DFT results

According to ωB97M-V//ωB97X-D3(BJ), the dissociative attachment process e + GeHBr → Br⁻ + GeH in the gas phase (remark: not checked against measurements) has a 0 K thermochemical limit for the reaction of 0.14 eV. According to ωB97M-V//ωB97X-D3(BJ), the gas-phase dissociative ionization e⁻ + BBr3(CO) → BBr3⁺ + CO + 2 e⁻ (remark: not checked against measurements) has a 0 K thermochemical limit for the reaction of 10.37 eV. According to r2SCAN-D4//ωB97X-D3(BJ), Br-atom loss on electron ionization of gaseous ZrBr<sub>2</sub> (products: ZrBr⁺ + Br + 2 e⁻) (remark: not checked against measurements) has a 0 K thermochemical limit for the reaction of 11.26 eV. According to CCSD(T)//ωB97X-D3(BJ), e + Y(SiH<sub>3</sub>)<sub>3</sub> → SiH<sub>3</sub> + Y(SiH<sub>3</sub>)<sub>2</sub>+ + 2e (dissociative ionization, gas phase) (remark: not checked against measurements; a ground state's spin is unsure) has a 0 K thermochemical limit for the reaction of 8.76 eV. According to ωB97M-V//ωB97X-D3(BJ), the gas-phase dissociative electron attachment e⁻ + Mn(EtCp)2 → Mn(EtCp) + EtCp⁻ (remark: not checked against measurements; a ground state's spin is unsure) has a 0 K thermochemical limit for the reaction of 1.47 eV. According to r2SCAN-D4//ωB97X-D3(BJ), the gas-phase ion-pair formation e⁻ + CH2NMe2 → MeN=CH2⁺ + CH3⁻ + e⁻ (parent molecule: dimethylaminomethyl radical) (remark: not checked against measurements) has a 0 K thermochemical limit for the reaction of 9.71 eV. According to PBE0-D3(BJ)//ωB97X-D3(BJ), the gas-phase dissociative electron attachment e⁻ + RuMeF → RuF⁻ + CH3 (remark: not checked against measurements) has a 0 K thermochemical limit for the reaction of 1.28 eV. At the ωB97M-V//ωB97X-D3(BJ) level, electron-impact ion-pair formation from gas-phase AlF<sub>2</sub>(NH<sub>2</sub>) giving AlF(NH<sub>2</sub>)⁺ and F⁻ (remark: not checked against measurements) shows a 0 K thermochemical limit for the reaction of 10.95 eV. According to CCSD(T)//ωB97X-D3(BJ), dissociative electron attachment to gas-phase Co(OH)<sub>2</sub> producing Co(OH)⁻ and OH (remark: not checked against measurements) has a 0 K thermochemical limit for the reaction of 3.24 eV. According to ωB97M-V//ωB97X-D3(BJ), dissociative electron capture by gaseous MoCl<sub>3</sub>I to give MoCl<sub>3</sub>⁻ and atomic iodine (remark: not checked against measurements) has a 0 K thermochemical limit for the reaction of -0.61 eV. At the CCSD(T)//ωB97X-D3(BJ) level, electron-impact ion-pair formation from gas-phase MoO(OH)<sub>2</sub> giving Mo(OH)<sub>2</sub>⁺ and O⁻ (remark: not checked against measurements; some of this molecule's thresholds have a large triples correction; a ground state's spin is unsure) shows a 0 K thermochemical limit for the reaction of 12.44 eV. According to ωB97M-V//ωB97X-D3(BJ), electron-impact ion-pair formation from gas-phase SiOCl(OH) giving SiCl(OH)⁺ and O⁻ (remark: not checked against measurements) has a 0 K thermochemical limit for the reaction of 13.39 eV.